Computed values

## P$_{2}$Sb in C2/m
r²SCAN+rVV10 results
⟨V$_{Bader}$⟩(Sb): 26.4 Å3
⟨V$_{Bader}$⟩(P): 22.7 Å3

## Ni$_{4}$P$_{3}$Sc$_{2}$ in P$\bar{6}$2m
r²SCAN results
ħω_p: 1.57 eV
rms band velocity at the Fermi level: 1.72 ×10⁵ m/s
electrical resistivity times electron MFP: 39.5 ×10⁻¹⁶ Ω m²
lowest Drude plasma frequency: 0.76 eV
maximum plasma frequency: 2.49 eV
resistivity × MFP along the best axis: 17.3 ×10⁻¹⁶ Ω m²

## CaCuO$_{7}$P$_{2}$ in P$\bar{1}$
r²SCAN+U results
shortest P–O distance: 1.50 angstrom
shortest Cu–O distance: 1.94 angstrom
shortest Ca–O distance: 2.31 angstrom

## I$_{4}$K$_{2}$Yb in I4/mmm
r²SCAN+SOC results
valence-band spin splitting Δ$_{v}$: 0.00 meV
spin-splitting coefficient α$_{VB}$: 0.00 eV Å
conduction-band spin splitting: 0.00 meV
conduction-band spin-splitting constant α: 0.00 eV Å